{"compound": "orthorhombic Ca3Ag6In5 (123) surface", "space_group": "Immm, orthorhombic", "method": "r²SCAN", "E_surf [J/m^2]": 0.80}
{"compound": "cubic Laves phase yttrium dialuminide (211) surface", "method": "r²SCAN", "E_surf [J/m^2]": 1.43}
{"compound": "triclinic PtSi3P2 (101) surface", "space_group": "P1, triclinic", "method": "r²SCAN", "remark": "may be polar", "E_surf [J/m^2]": 1.46}
{"compound": "PbTi2O6", "space_group": "Pbcn", "system": "(021) surface", "method": "r²SCAN", "E_surf [J/m^2]": 1.09}
{"compound": "trigonal LaCrTeO6 (10-13) surface", "space_group": "P-31c, trigonal", "method": "r²SCAN", "remark": "may be polar", "E_surf [J/m^2]": 1.17}
{"compound": "triclinic Ca2V2O7 (calcium pyrovanadate)", "space_group": "P-1, triclinic", "system": "(102) slab", "method": "r2SCAN+rVV10", "E_surf [J/m^2]": 0.75}
{"compound": "monoclinic YTa3N6 (001) surface", "space_group": "P21/m, monoclinic", "method": "r²SCAN", "remark": "may be polar", "E_surf [J/m^2]": 1.40}
{"compound": "tetragonal In4S (301) surface", "space_group": "I4/m, tetragonal", "method": "r2SCAN+rVV10", "E_surf [J/m^2]": 0.46}
{"compound": "Cr3Si-type triniobium aluminide (110) surface", "method": "r²SCAN", "E_surf [J/m^2]": 2.40}
{"compound": "cubic ZnMnFe4O8 (311) surface", "space_group": "F-43m, cubic", "method": "r2SCAN+U", "remark": "may be polar", "E_surf [J/m^2]": 1.42}
{"compound": "KSH", "space_group": "P21/m", "system": "(111) surface", "method": "r²SCAN", "E_surf [J/m^2]": 0.19}
{"compound": "tetragonal Nb3Si (321) surface", "space_group": "I-4, tetragonal", "method": "r²SCAN", "E_surf [J/m^2]": 2.44}
{"compound": "orthorhombic VWNi6 (010) surface", "space_group": "Pmm2, orthorhombic", "method": "r²SCAN", "E_surf [J/m^2]": 2.82}
{"compound": "monoclinic C2F4 (tetrafluoroethene)", "space_group": "P21/c, monoclinic", "system": "(10-2) slab", "method": "r2SCAN+rVV10", "E_surf [J/m^2]": 0.13}
{"compound": "orthorhombic LiHgVO4 (111) surface", "space_group": "Cmcm, orthorhombic", "method": "r2SCAN+rVV10", "E_surf [J/m^2]": 0.53}
{"compound": "Ta3Nb", "space_group": "Fm-3m", "system": "(110) surface", "method": "r2SCAN+rVV10", "E_surf [J/m^2]": 2.77}
{"compound": "cubic La3Lu2Ga3O12 (LLGG)", "space_group": "Ia-3d, cubic", "system": "(110) slab", "method": "r²SCAN", "remark": "perhaps lowered by a distortion", "E_surf [J/m^2]": 1.75}
{"compound": "KAuSn", "space_group": "Pnma", "system": "(101) surface", "method": "r²SCAN", "E_surf [J/m^2]": 0.24}
{"compound": "tetragonal Zr3Si (111) surface", "space_group": "P42/n, tetragonal", "method": "r²SCAN", "E_surf [J/m^2]": 1.95}
{"compound": "Sr5ZrTi4O15", "space_group": "R-3m", "system": "(01-12) surface", "method": "r2SCAN+rVV10", "remark": "may be polar", "E_surf [J/m^2]": 2.12}
{"compound": "HfMoC2", "space_group": "P63/mmc", "system": "(10-13) surface", "method": "r²SCAN", "E_surf [J/m^2]": 2.81}
{"compound": "monoclinic In2Te2S (021) surface", "space_group": "Cc, monoclinic", "method": "r²SCAN", "E_surf [J/m^2]": 0.38}
{"compound": "cubic Nb2CuAl3 (310) surface", "space_group": "P4332, cubic", "method": "r²SCAN", "E_surf [J/m^2]": 2.38}
{"compound": "hexagonal Ta2Fe3Ge (10-13) surface", "space_group": "P63/mmc, hexagonal", "method": "r²SCAN", "E_surf [J/m^2]": 2.69}
{"compound": "K2Mg2O3", "space_group": "P21/c", "system": "(10-2) surface", "method": "r²SCAN", "E_surf [J/m^2]": 0.72}
{"compound": "tetragonal ordered PdIn0.5Al0.5 (110) surface", "space_group": "P4/mmm, tetragonal", "method": "r²SCAN", "E_surf [J/m^2]": 1.13}
{"compound": "orthorhombic CuSnON (011) surface", "space_group": "Pmc21, orthorhombic", "method": "r²SCAN", "E_surf [J/m^2]": 0.70}
{"compound": "rhombohedral KLaTe2 (0001) surface", "space_group": "R-3m, rhombohedral", "method": "r2SCAN+rVV10", "E_surf [J/m^2]": 0.46}
{"compound": "X2-yttrium monosilicate (10-1) surface", "space_group": "C2/c, monoclinic", "method": "r2SCAN+rVV10", "E_surf [J/m^2]": 1.27}
{"compound": "hexagonal LaAg2Zn3 (11-20) surface", "space_group": "P6/mmm, hexagonal", "method": "r²SCAN", "E_surf [J/m^2]": 1.05}
{"compound": "YBi3S6", "space_group": "P21/m", "system": "(10-1) surface", "method": "r2SCAN+rVV10", "E_surf [J/m^2]": 0.41}
{"compound": "marcasite-type nickel diselenide (010) surface", "space_group": "Pnnm, orthorhombic", "system": "spin-paired calculation", "method": "GGA-PBEsol", "E_surf [J/m^2]": 0.33}